- Ti<sub>4</sub>IrRh (P4/mmm): PBEsol energy of formation -0.7 eV/atom
- YAu2 (I4/mmm), (001) surface, 17.9 Å film: vdW-DF3-opt2 density of states within about 0.2 eV of the Fermi level 0.529 states/eV per atom
- Cu<sub>2</sub>ZrS<sub>3</sub>(001) slab (C2/m), 6.4 Å thin film: r2SCAN electron affinity 4.0 eV
- Ta3GaC (Cmcm), Mo substituting for Ta (15-fold site), 1 in 18: GAM (remark: doubtful: it includes the strain energy of another functional's geometry) substitution energy 0.6 eV
- Cu<sub>2</sub>Pd<sub>3</sub>O<sub>8</sub> (Imm2): PBEsol (remark: doubtful: the cells may differ in a second way, such as a distortion that only some of them made, so their differences needn't come from the stated change) bulk modulus 114 GPa
- Sc<sub>2</sub>Au<sub>3</sub>Ag(110) slab (P4mm), 7.4 Å thin film: PBEsol density of states within about 0.2 eV of the Fermi level 0.690 states/eV per atom
- Mo4BSi (P4/mcc), (101) surface, 3.7 Å film: LDA density of states within about 0.2 eV of the Fermi level 0.656 states/eV per atom
- Ag<sub>2</sub>SiTe<sub>3</sub> (Cmc2<sub>1</sub>): HSE06 density 5.669 g/cm³, mean distance to the nearest neighbour 2.592 Å, lattice constant a 13.23 Å, lattice constant b 7.713 Å, lattice constant c 7.195 Å, mean distance from Si to its 4 nearest neighbours 2.539 Å
- Ni<sub>3</sub>Bi<sub>2</sub>Te<sub>2</sub>, (001) film, film thickness ~12 Å, plane indexed on the ordered lattice, P replacing the outermost Bi atoms: PBEsol+DMFT largest lasting moment of a d shell in the paramagnet 0.113 μB, largest instantaneous moment of a d shell 1.016 μB, mass enhancement of the quasiparticles 1.281
- Hf<sub>2</sub>RuGe<sub>2</sub> (P4/mbm): r2SCAN lattice constant a 6.419 Å, lattice constant c 4.129 Å
- Tl<sub>2</sub>VF<sub>6</sub> (Fm-3m): r2SCAN+rVV10 (remark: doubtful: the run may have ended in a false, metastable or unconverged electronic or spin state) density of states within about 0.4 eV of the Fermi level 0.461 states/eV per atom
- ordered Fe<sub>2</sub>Ga<sub>0.5</sub>Al<sub>2.5</sub>(110) slab (P4/mmm), 4.1 Å thin film: r2SCAN work function 4.4 eV
- ZrAu<sub>2</sub>Al<sub>2</sub>, (100) film, approximately 8 Å thick: r2SCAN work function 4.5 eV
- SrPd<sub>3</sub>P (C2/m), neutral Pd on the Sr site (Pd<sub>Sr</sub>), 30-atom simulation cell: HSE06 density of states within about 0.4 eV of the Fermi level 0.369 states/eV per atom
- V<sub>2</sub>OF<sub>4</sub> (P-1), Sn-on-vanadium substitution (Sn<sub>V</sub>), 1 in every 8 substituted: WC calculated widest gap near the Fermi level 0.237 eV, calculated gap between filled and empty levels 0.237 eV
- Sr<sub>2</sub>CuSi (R3m): r2SCAN lattice constant a 4.213 Å, lattice constant c 24.59 Å, density 3.518 g/cm³, mean distance to the nearest neighbour 2.824 Å, shortest distance between two atoms 2.432 Å
- Ca<sub>6</sub>Mg<sub>2</sub>O (Fm-3m), N-on-O substitution (N<sub>O</sub>), 1 in every 4 substituted: r2SCAN+rVV10 density of states within about 0.4 eV of the Fermi level 0.743 states/eV per atom
- ferropseudobrookite (iron dititanate), neutral Fe vacancy (V<sub>Fe</sub>), 48-atom simulation cell: r2SCAN+rVV10 net spin moment of the cell 22 μB, largest spin moment on one atom 3.751 μB
- Pt2PdCu3 (P4/mmm), (110) surface, 7.7 Å film: LDA work function 5.5 eV
- InSb<sub>3</sub>S<sub>6</sub> (P2<sub>1</sub>/m), sheet, 1-layer: r2SCAN+D3(BJ) calculated smallest direct gap 1.556 eV
- SnGe<sub>5</sub> (C222<sub>1</sub>), Ga-on-Ge substitution (Ga<sub>Ge</sub>) (site 2 of 4), 1 in every 20 substituted: LDA substitution energy 0.1 eV
- Pt<sub>10</sub>CdSbSi<sub>2</sub> (I4/mmm): PBEsol density of states within about 0.4 eV of the Fermi level 0.319 states/eV per atom, shear modulus (Hill average) 75.61 GPa, Young's modulus (Hill average) 204.1 GPa, highest zone-centre vibration of the computed cell 380.3 cm⁻¹, energy of mixing from Pt5CdSi and Pt5SbSi in the P4/mmm structure -43.00 meV/atom, Poisson's ratio (Hill average) 0.349
- Ag<sub>3</sub>InSn<sub>2</sub>(010) slab (Cmcm), 8.5 Å thin film: PBEsol density of states within about 0.2 eV of the Fermi level 0.400 states/eV per atom
- RbNbCl<sub>6</sub> (R-3m), Cs-on-Rb substitution (Cs<sub>Rb</sub>), Cs doping level: 25%: r2SCAN calculated widest gap near the Fermi level 2.253 eV, calculated gap between filled and empty levels 2.253 eV